Crystal & Symmetry & experimental value & Theory & Remark & ΔHf [eV per atom] \\
\hline
MgZnGeSiP4 & I-4 & - & SevenNet-l3i5 (machine-learned potential) & - & -0.3 \\
GaAl2N2Sb & P2_1, no. 4 & - & SCAN & doubtful: it includes the strain energy of another functional's geometry & -0.6 \\
Rh3Ga2Al & P4/mmm & - & HSE & - & -1.1 \\
InScGaAl2N5 & Cm, no. 8 & - & PET-OMAD-S (machine-learned potential) & - & -1.0 \\
SrPtPdGa2 & I-4m2, no. 119 & - & SOGGA & - & -0.7 \\
Hf3TaCN3 & Immm, no. 71 & - & rev-vdW-DF2 & doubtful: it includes the strain energy of another functional's geometry & -1.7 \\
LaScF6 & Fm-3m & - & GGA-PBEsol & - & -4.0 \\
SrTa2O6 & C2/m, no. 12 & - & HSE & - & -3.1 \\
ordered Sn0.5Ge0.25Si0.25 & Fmm2, no. 42 & - & PET-MAD-S 1.6 (machine-learned potential) & - & 0.2 \\
TiPt8 & I4/mmm, no. 139 & - & r²SCAN & - & -0.5 \\
NbS2 & P6_3/mmc, no. 194 & NbS2 (phase not stated): formation enthalpy = -356 kJ/mol (298.15 K) & r2SCAN+D3(BJ) & - & -1.3 \\
RhNiAl2 & P4/mmm, no. 123 & - & r²SCAN & - & -0.9 \\